First-principles data

Within HISS, Tc on Hf's site in monoclinic HfO2 (P21/c) (net spin 2 μB at charge -1 and 1 μB at charge -2) (remark: such barriers missed their lab check, and real ones can be far lower) is found to have a classical electron trapping barrier from configuration-coordinate potential energy curves, defect charge -1 before capture of 0.00 eV and a Marcus electron-capture barrier, q = -1 of 0.00 eV.